trigonal GeMoAsTe2 [P-3m1, trigonal] / r2SCAN (remark: or more) / electron mass in the heaviest direction 50 mₑ / hole mass in the heaviest direction 50 mₑ
α-ZrNCl [Pmmn] / r2SCAN (remark: or more) / electron mass in the heaviest direction 50 mₑ / hole mass in the heaviest direction 50 mₑ
tetragonal CaHfN2 [P4/nmm, tetragonal] / a calculation of effective masses (r²SCAN on HSE06's structure, without spin-orbit coupling) (remark: or more) / electron mass in the heaviest direction 50 mₑ
Bi3O2S2Cl [I4mm] / r²SCAN+D4 (remark: or more) / electron mass in the heaviest direction 50 mₑ / hole mass in the heaviest direction 50 mₑ
SrSb2S4 [R-3m] / r²SCAN+rVV10 (remark: or more) / electron mass in the heaviest direction 50 mₑ
tetragonal BaSrTiO4 [I4mm, tetragonal] / a calculation of effective masses (r²SCAN on HSE06's structure, without spin-orbit coupling) (remark: or more) / electron mass in the heaviest direction 50 mₑ
tetragonal K5Te3 [I4/m, tetragonal] / r²SCAN+rVV10 (remark: or more) / electron mass in the heaviest direction 50 mₑ
rhombohedral Hf2NbHS6 [R3m, rhombohedral] / r²SCAN+D4 (remark: or more) / electron mass in the heaviest direction 50 mₑ / hole mass in the heaviest direction 50 mₑ
KBa2Ta3O10 [Amm2] / r2SCAN (remark: or more) / electron mass in the heaviest direction 50 mₑ / hole mass in the heaviest direction 50 mₑ
LiHf2N3 [Cmcm] / r2SCAN (remark: or more) / electron mass in the heaviest direction 50 mₑ / hole mass in the heaviest direction 50 mₑ
layered perovskite Li2SrTa2O7 [I4/mmm, tetragonal] / a calculation of effective masses (r²SCAN on HSE06's structure, without spin-orbit coupling) (remark: or more) / electron mass in the heaviest direction 50 mₑ
rhombohedral La2CBr2 [R-3m, rhombohedral] / a calculation of effective masses (r²SCAN on HSE06+D3's structure, without spin-orbit coupling) (remark: or more) / electron mass in the heaviest direction 50 mₑ
ThPI [Pmmn] / r²SCAN+D4 (remark: or more) / electron mass in the heaviest direction 50 mₑ
monoclinic NaYI4 [P2/m, monoclinic] / r2SCAN (remark: or more) / electron mass in the heaviest direction 50 mₑ
orthorhombic ScOCl [Pmmn, orthorhombic] / r2SCAN (remark: or more) / electron mass in the heaviest direction 50 mₑ
trigonal WMo2Se4S2 [P3m1, trigonal] / r²SCAN+D4 (remark: or more) / electron mass in the heaviest direction 50 mₑ
monoclinic VOBrCl [C2, monoclinic] / r²SCAN+rVV10 (remark: or more) / electron mass in the heaviest direction 50 mₑ / hole mass in the heaviest direction 50 mₑ
monoclinic MoO2Br2 [Cc, monoclinic] / r²SCAN+rVV10 (remark: or more) / electron mass in the heaviest direction 50 mₑ
MoO3-II [P21/m, monoclinic] / r²SCAN+D4 (remark: or more) / electron mass in the heaviest direction 50 mₑ / hole mass in the heaviest direction 50 mₑ
tetragonal Li4LaAsI4 [I4/mmm, tetragonal] / r²SCAN+rVV10 (remark: or more) / electron mass in the heaviest direction 50 mₑ / hole mass in the heaviest direction 50 mₑ
monoclinic ZrBrCl4 [C2, monoclinic] / r2SCAN (remark: or more) / electron mass in the heaviest direction 50 mₑ
orthorhombic Tl2BaBr4 [Pmmn, orthorhombic] / r²SCAN+rVV10 (remark: or more) / electron mass in the heaviest direction 50 mₑ / hole mass in the heaviest direction 50 mₑ
tetragonal Ca2TiO4 [I4/mmm, tetragonal] / a calculation of effective masses (r²SCAN on HSE06's structure, without spin-orbit coupling) (remark: or more) / electron mass in the heaviest direction 50 mₑ
orthorhombic BiI2Br [Immm, orthorhombic] / r²SCAN+D4 (remark: or more) / electron mass in the heaviest direction 50 mₑ